Calculated properties

Crystal, System, Theory, Remark, Log10 of an upper bound on the high-pressure rate constant in s⁻¹ (200 °C), Log10 of an upper bound on the high-pressure rate constant in s⁻¹ (300 °C), Log10 of an upper bound on the high-pressure rate constant in s⁻¹ (400 °C)
the gas-phase reaction [LaBr3]2 → 2 LaBr3, -, a collision-limit estimate on ωB97M(2)//PBE0-D3(BJ), not checked against measurements, -4.0, 0.0, 2.9
gas-phase reaction SeCl(NHtBu) → SeCl + NHtBu, -, a collision-limit estimate on ωB97M(2)//PBE0-D3(BJ), not checked against measurements, -9.8, -4.9, -1.4
gas-phase reaction [ZnClI]2 → 2 ZnClI, -, a collision-limit estimate on PBE0-D3(BJ), not checked against measurements, 7.2, 8.9, 10.2
gas-phase reaction ZnCl2(thf) → ZnCl2 + THF, thf: tetrahydrofuran, a collision-limit estimate on CCSD(T)//PBE0-D3(BJ), not checked against measurements, 7.6, 9.3, 10.5
gas-phase reaction TiCl3(hfac) → TiCl3 + hfac, hfac: hexafluoroacetylacetonato, a collision-limit estimate on r2SCAN-D4//PBE0-D3(BJ), not checked against measurements, -21.9, -14.4, -9.2
gas-phase reaction TiBr3 → TiBr2 + Br, -, a collision-limit estimate on PBE0-D3(BJ), not checked against measurements, -23.4, -16.4, -11.5
gas-phase reaction InBr3 → InBr2 + Br, -, a collision-limit estimate on ωB97M-V//PBE0-D3(BJ), not checked against measurements, -15.9, -10.1, -6.0
gas-phase reaction BiH2(vinyl) → BiH2 + vinyl, -, a collision-limit estimate on PBE0-D3(BJ), not checked against measurements, -7.0, -2.6, 0.5
the gas-phase reaction Hf(NCO)(NMe2)3 → Hf(NMe2)3 + NCO, -, a collision-limit estimate on CCSD(T)//PBE0-D3(BJ), not checked against measurements, -42.1, -31.5, -24.0
gas-phase reaction YCp3(NHMe2) → YCp3 + HNMe2, -, a collision-limit estimate on r2SCAN-D4//PBE0-D3(BJ), not checked against measurements, 10.4, 11.8, 12.7
gas-phase reaction AlBr3(OMe2) → AlBr3 + Me2O, -, a collision-limit estimate on CCSD(T)//PBE0-D3(BJ), not checked against measurements, 3.2, 5.8, 7.6
the gas-phase reaction CuCp(C2H4) → CuCp + C2H4, -, a collision-limit estimate on ωB97M-V//PBE0-D3(BJ), "not checked against measurements; unsure, as CCSD(T) disagrees", -0.6, 2.5, 4.6